Calculated properties

LDA gives rhombohedral Cs$_{2}$SrS$_{2}$O$_{8}$ (R-3m, rhombohedral) (remark: doubtful) a hole conductivity effective mass (directional harmonic mean) of 7.888 m0. vdW-DF-cx gives orthorhombic GeSiO$_{4}$ (Fdd2, orthorhombic) ([001] axis strained uniaxially by +1.5%) a hole conductivity effective mass (directional harmonic mean) of 2.268 m0, an energy relative to the unstrained structure of 0.542 meV/atom and a uniaxial stress (tension positive) of 0.810 GPa. SOGGA gives Ca2Lu2O5 (P4/mmm) (remark: doubtful) a hole conductivity effective mass (directional harmonic mean) of 1.733 m0. r2SCAN+D3(BJ) gives trigonal Ga$_{5}$Al$_{3}$Te$_{3}$Se$_{5}$ (P3m1, trigonal) a hole conductivity effective mass (directional harmonic mean) of 0.300 m0.